First-principles data

[HSE12s] orthorhombic RbCs2I3(100) surface in Immm, 8.0 Å film: EA = 1.60 eV
[optB88-vdW] barite (BaSO4), (100) facet, 4.4 Å film: EA = 0.89 eV
[r²SCAN] rhombohedral NiLaO3(11-20) surface in R-3c, 5.4 Å film: EA = 5.74 eV
[vdW-DF-C09] monoclinic BiMgS2Br(100) surface in C2/m, 6.3 Å film: EA = 4.04 eV
[HSE] tetragonal Ag2TeI4(100) surface in I4/m, 12.0 Å film: EA = 4.92 eV
[HSE] β-SrCN2(10-10) surface, 5.7 Å film: EA = 2.77 eV
[HSE] orthorhombic AlInAsSb(110) surface in Pmn2_1, 3.7 Å film: EA = 3.35 eV
[HISS] PtTe, thin film exposing the (101) face, about 14 Å thick, with S for the outermost Te: EA = 4.76 eV